Dissolved Fe in MoP [P-6m2] (rich limits set by the pure elements or spontaneous vacancies, ignoring other compounds) was studied in DFT-r2SCAN (remark: this method missed its lab check; this route is in doubt), where its equilibrium activation energy of diffusion by P vacancies, from its most stable site (Mo-rich) equals 3.98 eV and its equilibrium activation energy of diffusion by P vacancies, from its most stable site (P-rich) equals 8.22 eV.